DFT results

Compound; Space group; System; Method; Remark; Result
Ti2V2Mn; Fmmm; -; PBEsol; -; volume 13.6 Å³/atom
LaCuO3(001); P21/c, No. 14; 12.5 Å film; HISS; -; ionization energy 6.44 eV
LiLuC2O6; R-3, No. 148; Zn substituting for Li, 1 in 4; DD-r2SCANH; doubtful: the moment doesn't fit the electron count, so bands are partly filled on this k-mesh; "computed widest gap near the Fermi level 7.492 eV; computed gap between filled and empty levels 0.000 eV; net spin moment of the cell 0.750 μB; largest spin moment on one atom 0.066 μB"
Ca2IrNiO6; C2/m; Ru substituting for Ir, 1 in 4; r2SCAN+rVV10; -; "net spin moment of the cell 17 μB; largest spin moment on one atom 1.723 μB"
TaW2S6; Cm, No. 8; 2D slab, 1 layer; EV93; -; work function 5.27 eV
Ca3PdZn8; C2/m; (100) surface, 13.1 Å film; MACE-MPA-0 (machine-learned potential); -; surface energy 0.76 J/m2
Co3Pt(100); I4/mmm, No. 139; 9.0 Å film; PBEsol; -; "density of states within about 0.2 eV of the Fermi level 1.288 states/eV per atom; spin polarisation near the Fermi level -78.13 %; largest spin moment on one atom 1.959 μB"
Y2CoAg; P4/mmm, No. 123; -; MACE-MPA-0 (machine-learned potential); -; energy of formation -0.24 eV/atom